Simulation summary

1. hexagonal NbN (P6̄m2), W solute, Δμ_i ≤ 0 and vacancy E_f ≥ 0 as the only bounds on the rich limits, no limits from other compounds: PBEsol on r2SCAN geometries (remark: the same calculation in r2SCAN missed its lab check) equilibrium activation energy Q for diffusion via Nb vacancies in the Nb-rich limit, measured from its lowest-energy site 6.86 eV, activation energy for Nb-vacancy-mediated diffusion at equilibrium under N-rich conditions, referenced to the most stable site 4.20 eV
2. trigonal Nb₂N (P3̄1m), Si solute, Δμ_i ≤ 0 and vacancy E_f ≥ 0 as the only bounds on the rich limits, no limits from other compounds: DFT-r2SCAN (remark: this method missed its lab check) equilibrium activation energy Q for diffusion via Nb vacancies in the Nb-rich limit, measured from its lowest-energy site 6.61 eV, activation energy for Nb-vacancy-mediated diffusion at equilibrium under N-rich conditions, referenced to the most stable site 3.67 eV